When PdAl4Si (space group R-3m) is calculated with HSE06 hybrid DFT, the DOS near EF (about ±0.2 eV) is 0.255 states/eV per atom. When Co₂CaAs₂(100) surface (space group P4/nmm) (t_film = 8.1 Å) is calculated with optPBE-vdW, the DOS near EF (about ±0.2 eV) is 0.842 states/eV per atom and the maximum local spin moment is 0.001 Bohr magnetons. When Al₂Zn₂Au₅ (space group C2/m) is calculated with r2SCAN+SOC, the DOS near EF (about ±0.2 eV) is 0.247 states/eV per atom. When ZnRh₄Zr₂Sc(112̄0) surface (space group R3̄m) (t_film = 11.2 Å) is calculated with BEEF-vdW, the DOS near EF (about ±0.2 eV) is 0.613 states/eV per atom. When MoTa₂HfC₄(010) surface (space group C2/m) (t_film = 4.7 Å) is calculated with r2SCAN meta-GGA, the DOS near EF (about ±0.2 eV) is 0.556 states/eV per atom. When HfPd4Al3 (space group R-3m) is calculated with vdW-DF2, the DOS near EF (about ±0.2 eV) is 0.486 states/eV per atom. When AgAu₃(100) surface (space group I4/mmm) (t_film = 8.1 Å) is calculated with DFT (PBEsol) (remark: doubtful), the DOS near EF (about ±0.2 eV) is 0.328 states/eV per atom. We ran EV93 on InAg₂Au₆(010) surface (space group C2/m) (t_film = 8.3 Å) (remark: doubtful) and found that its DOS near EF (about ±0.2 eV) is 0.339 states/eV per atom.